Calculated properties

sX-LDA predicts that the (101) surface plane of Rb2PdBr4Cl2 (I4/mmm) (film thickness 11.8 Å) (remark: doubtful: it includes the strain energy of another functional's geometry) has a surface energy of 0.1 J/m².

HISS gives the (11-20) surface of Ti2NbMoC4 (R-3m) (4.6 Å film) a work function of 4.1 eV.

hybrid DFT (HSE06) predicts that Ni at the Co position in MgZrIrCo (F-43m) (site fraction 1/8) (remark: doubtful: it includes the strain energy of another functional's geometry) has a substitution energy of -5.1 eV.

DFT (r2SCAN) gives a neutral Ti vacancy defect in Zr5TiZn4 (P4/mmm) (supercell of 40 atoms) (remark: doubtful: the result may have an error that comes from the set-up or the analysis) a mean outward shift of the defect site's first shell of neighbours of -0.074 Å.

hybrid DFT (HSE06) gives the (110) surface plane of Nb2CrRuN2 (P4mm) (film thickness 4.3 Å) (remark: doubtful) a work function of 3.9 eV.

AM05 predicts that a neutral S vacancy defect (site 1 of 6) in CdZn7S6Se2 (P1) (relative to the pure elements, supercell of 32 atoms) (remark: doubtful: it includes the strain energy of another functional's geometry) has a formation energy of 3.2 eV.

DFT (LDA) gives NiBiTe (P3m1) (remark: doubtful: it includes the strain energy of another functional's geometry) a formation energy of -0.2 eV per atom.

hybrid DFT (HSE06) gives Ga at the Pt position in A15 V3Pt (site fraction 1/8) a density of states within about 0.4 eV of the Fermi level of 0.640 states/eV per atom.

DFT (r2SCAN) gives NaLiN6 (P2/m) a hole mass (harmonic mean over directions) of 2.010 m_e and an energy of mixing from LiN3 and NaN3 in the C2/m structure of 13.68 meV/atom.

DFT (LDA) gives Mg2PtSn (P4/mmm) a mean Fermi velocity of 7.628 10⁵ m/s.

HISS gives a sheet of HfSnPtSe6 (R3) (3 layers) an ionization potential of 6.5 eV.

SevenNet-0 (machine-learned potential) predicts that Rh4Co (I4/m) has a formation energy of 0.0 eV per atom.

DFT (LDA) gives Hf6CrSn2 (P-62m) a calculated band gap of 0.0 eV.

DFT-PBEsol gives CoPt5Ni6 (Immm) a net magnetic moment of 0.6 μB per atom.

DFT (r2SCAN) predicts that FrGaP (Immm) has a density of states within about 0.4 eV of the Fermi level of 0.195 states/eV per atom.

r2SCAN+D3(BJ) gives a neutral In vacancy defect (site 1 of 4) in In4Al2N5As (Cm) (relative to the pure elements, supercell of 36 atoms) a formation energy of 3.6 eV.